PBEsol + Boltzmann transport with a constant mean free path predicts that ScCu4Sn [No. 216] (r2SCAN structure) (remark: not checked against measurements; the lattice has imaginary phonons at 295 K in one or more functionals) has a transverse ordinary magnetoresistance Δρ/ρ0 (three-axis mean, B × mean free path = 100 T·nm) of 1.5 %, a transverse ordinary magnetoresistance Δρ/ρ0 (three-axis mean, B × mean free path = 1000 T·nm) of 31 %, a longitudinal orbital magnetoresistance Δρ/ρ at Bℓ = 100 T nm, averaged over three axes of 0.85 % and a longitudinal orbital magnetoresistance Δρ/ρ at Bℓ = 1000 T nm, averaged over three axes of 13 %.